tetragonal rutile SnO2, (Zn_Sn–Zn_Sn) defect complex, charge -3, spin 1/2, about Cs symmetry, nucleus: Sn with 6 O at 2.05 to 2.07 Å, 4.81 Å from the atom with the most spin, mean of 2 alike; HSE06 (remark: the isotropic part lacks core polarization); smallest-magnitude principal value of the ¹¹⁹Sn hyperfine tensor 6.51 MHz; principal ¹¹⁹Sn hyperfine coupling constant of intermediate magnitude 8.79 MHz; A(¹¹⁹Sn) principal value (largest in magnitude) 8.86 MHz